Calculated properties

## (110) VW<sub>2</sub>Ge<sub>3</sub>Si<sub>3</sub> surface (#107), film 9.1 angstroms in thickness
GAM results
remark: doubtful: it includes the strain energy of another functional's geometry
surface energy γ: 2.62 J/m2

## La2Y3 (R-3m), (11-20) surface, 7.2 Å film
HSE12 results
remark: doubtful: it includes the strain energy of another functional's geometry
surface energy γ: 0.98 J/m2

## (010) ZrTiN surface (#12), film 6.3 angstroms in thickness
PBEsol results
surface energy γ: 2.47 J/m2

## Mg3Sc4Hf (P4/mmm), (110) surface, 6.8 Å film
PET-MAD-S 1.6 (machine-learned potential) results
surface energy γ: 1.20 J/m2

## (100) FrGaSSe surface (#2), film 16.6 angstroms in thickness
r2SCAN results
surface energy γ: 0.37 J/m2

## (100) Zr<sub>3</sub>Se<sub>2</sub> surface (#139), film 7.3 angstroms in thickness
HSE06 results
remark: doubtful: it includes the strain energy of another functional's geometry
surface energy γ: 1.66 J/m2

## (11-20) BaBePH surface (#156), film 9.9 angstroms in thickness
HSE06 results
surface energy γ: 0.54 J/m2

## (110) TiMnIrZn surface (#216), film 8.5 angstroms in thickness
mBEEF results
remark: doubtful: it includes the strain energy of another functional's geometry
surface energy γ: 1.77 J/m2

## (110) Mg<sub>2</sub>Si<sub>3</sub>O<sub>8</sub> surface (#12), film 14.2 angstroms in thickness
optB88-vdW results
remark: doubtful: it includes the strain energy of another functional's geometry
surface energy γ: 1.45 J/m2

## (100) Hf<sub>2</sub>IrCo<sub>2</sub> surface (#127), film 9.9 angstroms in thickness
r2SCAN results
remark: doubtful: the reference from which the result counts may be unsound
surface energy γ: 1.94 J/m2

## (100) Ti<sub>2</sub>Pt surface (#139), film 7.8 angstroms in thickness
r2SCAN+SOC results
surface energy γ: 2.45 J/m2

## (110) Pt<sub>4</sub>Ag surface (#87), film 13.3 angstroms in thickness
PBEsol results
surface energy γ: 2.43 J/m2